Calculated properties

orthorhombic Be1 Pd3 (No. 63), single-crystalline, (101) top surface, I ∥ [10-1], specularity parameter p = 0 at all surfaces; r²SCAN + a Boltzmann size-effect model (remark: not checked against measurements; its bulk resistivity comes from a calculation that missed its lab check); thin-film resistivity at 295 K (5 nm thick): 20.4 μΩ cm; thin-film resistivity at 295 K (10 nm thick): 14.3 μΩ cm; thin-film resistivity at 295 K (20 nm thick): 10.9 μΩ cm
orthorhombic Ca1 In4 Ni1 (No. 63), single-crystalline, (110) top surface, I ∥ [001], specularity parameter p = 0 at all surfaces; r²SCAN + a Boltzmann size-effect model (remark: not checked against measurements; its bulk resistivity comes from a calculation that missed its lab check); thin-film resistivity at 295 K (5 nm thick): 34.9 μΩ cm; thin-film resistivity at 295 K (10 nm thick): 25.6 μΩ cm; thin-film resistivity at 295 K (20 nm thick): 20.3 μΩ cm
orthorhombic Au2 Ca1 (No. 74), single-crystalline, (100) top surface, I ∥ [010], specularity parameter p = 0 at all surfaces; r²SCAN + a Boltzmann size-effect model (remark: not checked against measurements; its bulk resistivity comes from a calculation that missed its lab check); thin-film resistivity at 295 K (5 nm thick): 30.6 μΩ cm; thin-film resistivity at 295 K (10 nm thick): 24.5 μΩ cm; thin-film resistivity at 295 K (20 nm thick): 21.1 μΩ cm
orthorhombic Cu2 Lu1 (No. 74), single-crystalline, (110) top surface, I ∥ [1-11], specularity parameter p = 0 at all surfaces; r²SCAN + a Boltzmann size-effect model (remark: not checked against measurements; its bulk resistivity comes from a calculation that missed its lab check); thin-film resistivity at 295 K (5 nm thick): 42.3 μΩ cm; thin-film resistivity at 295 K (10 nm thick): 31.9 μΩ cm; thin-film resistivity at 295 K (20 nm thick): 26.7 μΩ cm